Computed values

Within hybrid DFT (HSE06), the (0 1 0) surface of monoclinic PdPtTe2Se2 (Pc, No. 7) (6.5 Å slab) is found to have an electron affinity of 4.7 eV.
Ge replacing Sb (Ge_{Sb}) (site 1 of 3) in triclinic Ga7As4Sb3 (P1, No. 1) (site fraction 1/6) was studied in DFT (r2SCAN) (remark: doubtful), where its substitution energy equals 0.6 eV.